Calculated properties

## low-density a-InGaZnO4 model with ρ = 5.53 g·cm⁻³, Ga atom (bonded to 4 O; 3.02 Å from the defect) at interstitial H (charge +1; as a hydroxyl; nearest metals In at 2.6 Å, In at 2.6 Å, Zn at 2.8 Å, Ga at 3.0 Å and Ga at 3.0 Å)
LAK on r2SCAN geometries results
remark: such values missed their lab check; a learned potential made the glass
⁷¹Ga quadrupole coupling C_Q (eQV_zz/h): 18.8 MHz

## MoF4 adsorbed on Mo/Si-terminated tetragonal MoSi2(110)
RPBE//rev-vdW-DF2 results
remark: the same calculation in rev-vdW-DF2 missed its lab check
adsorption energy E_ads (negative = bound): -2.60 eV
formation energy relative to Mo(s), HF(g) and H2(g): -2.63 eV